DFT results

La2ScSi2 (lanthanum scandium silicide) (#127) by r2SCAN → ρλ product 25.9 10⁻¹⁶ Ω m², (ρλ)_min (best transport axis) 25.1 10⁻¹⁶ Ω m², resistivity × electron MFP, worst axis 27.6 10⁻¹⁶ Ω m², current spin polarisation (positive for majority spin) 0.00 %
Cu5S4 (copper sulfide) (#121) by r2SCAN → ρλ product 13.8 10⁻¹⁶ Ω m², (ρλ)_min (best transport axis) 13.2 10⁻¹⁶ Ω m², resistivity × electron MFP, worst axis 15.2 10⁻¹⁶ Ω m², current spin polarisation (positive for majority spin) 0.00 %
Sc5TiN6 (scandium titanium nitride) (#12) by r2SCAN → ρλ product 21.7 10⁻¹⁶ Ω m², (ρλ)_min (best transport axis) 19.4 10⁻¹⁶ Ω m², resistivity × electron MFP, worst axis 23.3 10⁻¹⁶ Ω m², current spin polarisation (positive for majority spin) 0.00 %
osbornite (titanium mononitride) by r2SCAN → ρλ product 6.0 10⁻¹⁶ Ω m², (ρλ)_min (best transport axis) 6.0 10⁻¹⁶ Ω m², resistivity × electron MFP, worst axis 6.0 10⁻¹⁶ Ω m², current spin polarisation (positive for majority spin) 0.00 %
intermetallic MnFeGa (#194) by r2SCAN → ρλ product 16.1 10⁻¹⁶ Ω m², (ρλ)_min (best transport axis) 14.7 10⁻¹⁶ Ω m², resistivity × electron MFP, worst axis 20.1 10⁻¹⁶ Ω m², current spin polarisation (positive for majority spin) 96 %
Y2Zr2N3 (yttrium zirconium nitride) (#12) by r2SCAN → ρλ product 26.1 10⁻¹⁶ Ω m², (ρλ)_min (best transport axis) 21.9 10⁻¹⁶ Ω m², resistivity × electron MFP, worst axis 32.5 10⁻¹⁶ Ω m², current spin polarisation (positive for majority spin) 0.00 %
intermetallic Ni3Cu2Al (#164) by PBEsol → ρλ product 12.5 10⁻¹⁶ Ω m², (ρλ)_min (best transport axis) 12.0 10⁻¹⁶ Ω m², resistivity × electron MFP, worst axis 13.5 10⁻¹⁶ Ω m², current spin polarisation (positive for majority spin) 0.00 %
Zr2TaC2 (zirconium tantalum carbide) (#15) by r2SCAN → ρλ product 18.5 10⁻¹⁶ Ω m², (ρλ)_min (best transport axis) 13.7 10⁻¹⁶ Ω m², resistivity × electron MFP, worst axis 25.9 10⁻¹⁶ Ω m², current spin polarisation (positive for majority spin) 0.00 %